Calculated properties

Formula & Space group & Theory & Result \\
\hline
Hg2TlBr & Cmcm & r2SCAN+rVV10 & mean Bader charge (Hg) 0.00 e; mean Bader charge (Tl) 0.63 e; mean Bader charge (Br) -0.63 e \\
RhPd3Cu12 & P4/mmm & DFT-r2SCAN & mean Bader charge (Rh) -0.39 e; mean Bader charge (Pd) -0.40 e; mean Bader charge (Cu) 0.13 e \\
Mg5Au4Ga & P4/mmm & DFT-r2SCAN & mean Bader charge (Mg) 1.61 e; mean Bader charge (Au) -1.69 e; mean Bader charge (Ga) -1.29 e \\
Cs2ReBr2Cl4 & I4/mmm & r2SCAN+rVV10 & mean Bader charge (Cs) 0.87 e; mean Bader charge (Re) 1.71 e; mean Bader charge (Br) -0.52 e; mean Bader charge (Cl) -0.60 e \\
Sc4Pt3Ag & R-3m & DFT-r2SCAN & mean Bader charge (Sc) 1.66 e; mean Bader charge (Pt) -1.90 e; mean Bader charge (Ag) -0.94 e \\
Cu6Au5Ga & Cmmm & DFT-r2SCAN & mean Bader charge (Cu) 0.29 e; mean Bader charge (Au) -0.43 e; mean Bader charge (Ga) 0.45 e \\
Fe2Ni2Cu & C2/m & DFT-r2SCAN & mean Bader charge (Fe) 0.34 e; mean Bader charge (Ni) -0.26 e; mean Bader charge (Cu) -0.16 e \\
Cs2Y2ZrS6 & C2/m & r2SCAN+rVV10 & mean Bader charge (Cs) 0.82 e; mean Bader charge (Y) 2.03 e; mean Bader charge (Zr) 2.24 e; mean Bader charge (S) -1.32 e \\
Ti6VIr5 & Cmmm & DFT-r2SCAN & mean Bader charge (Ti) 1.44 e; mean Bader charge (V) 0.14 e; mean Bader charge (Ir) -1.76 e \\
C14H20O8 & C2 & r2SCAN+rVV10 & mean Bader charge (C) 0.58 e; mean Bader charge (H) 0.05 e; mean Bader charge (O) -1.16 e \\
Ca4PtIn & C2/c & DFT-r2SCAN & mean Bader charge (Ca) 1.23 e; mean Bader charge (Pt) -2.13 e; mean Bader charge (In) -2.78 e \\
Sr3Ga2As4 & C2/c & r2SCAN+rVV10 & mean Bader charge (Sr) 1.43 e; mean Bader charge (Ga) 0.65 e; mean Bader charge (As) -1.40 e \\
Sc3IrGa3Ge2 & P-62m & DFT-r2SCAN & mean Bader charge (Sc) 1.54 e; mean Bader charge (Ir) -1.83 e; mean Bader charge (Ga) 0.10 e; mean Bader charge (Ge) -1.55 e \\
LiHgSnI3 & P2_1/m & r2SCAN+rVV10 & mean Bader charge (Li) 0.90 e; mean Bader charge (Hg) -0.07 e; mean Bader charge (Sn) 0.96 e; mean Bader charge (I) -0.60 e \\
Ca3Au4Al7 & C2/m & DFT-r2SCAN & mean Bader charge (Ca) 1.38 e; mean Bader charge (Au) -2.83 e; mean Bader charge (Al) 1.02 e \\
SrCa2Al9 & R-3m & DFT-r2SCAN & mean Bader charge (Sr) 1.27 e; mean Bader charge (Ca) 1.27 e; mean Bader charge (Al) -0.42 e \\
Ta4Pt5Zn & P4/mmm & DFT-r2SCAN & mean Bader charge (Ta) 1.20 e; mean Bader charge (Pt) -1.07 e; mean Bader charge (Zn) 0.56 e \\
Sr4BiO(PO4)3 & P2_1/m & DFT-r2SCAN & mean Bader charge (Sr) 1.68 e; mean Bader charge (Bi) 1.99 e; mean Bader charge (P) 3.86 e; mean Bader charge (O) -1.56 e \\
Ac5O4(SeO3)2Cl3 & C2/m & DFT-r2SCAN & mean Bader charge (Ac) 2.31 e; mean Bader charge (Se) 2.08 e; mean Bader charge (Cl) -0.81 e; mean Bader charge (O) -1.33 e \\
ZrZn & Pm-3m & DFT-r2SCAN & mean Bader charge (Zr) 1.10 e; mean Bader charge (Zn) -1.10 e \\
MgTiAu4 & P4/mmm & DFT-r2SCAN & mean Bader charge (Mg) 1.65 e; mean Bader charge (Ti) 1.59 e; mean Bader charge (Au) -0.81 e \\
Na2Pd(SeO3)2 & C2/m & DFT-r2SCAN & mean Bader charge (Na) 0.89 e; mean Bader charge (Pd) 0.95 e; mean Bader charge (Se) 2.01 e; mean Bader charge (O) -1.13 e \\
LiTlTc2O8 & C2/m & DFT-r2SCAN & mean Bader charge (Li) 0.92 e; mean Bader charge (Tl) 0.91 e; mean Bader charge (Tc) 2.60 e; mean Bader charge (O) -0.88 e \\
C18H14N4S3 & C2/c & r2SCAN+rVV10 & mean Bader charge (C) 0.15 e; mean Bader charge (H) 0.05 e; mean Bader charge (N) -1.31 e; mean Bader charge (S) 0.62 e \\